Calculated properties

Compound, Space group, Method, Plasma frequency ωp [eV], RMS Fermi velocity [×10⁵ m/s], Electrical resistivity times electron MFP [×10⁻¹⁶ Ω m²], Lowest plasma frequency ωp [eV], Highest plasma frequency ωp in any direction [eV], Figure of merit ρλ along the optimal transport axis [×10⁻¹⁶ Ω m²]
BaAuGa2, Cmcm, DFT (r2SCAN), 4.30, 6.68, 18.6, 3.37, 4.96, 14.6